Computed values

Ge8S3Se4Te in Pm, neutral Ge vacancy (site 4 of 8), 32-atom cell by B3LYP (remark: doubtful) -> calculated width of the largest electronic gap close to EF 0.994 eV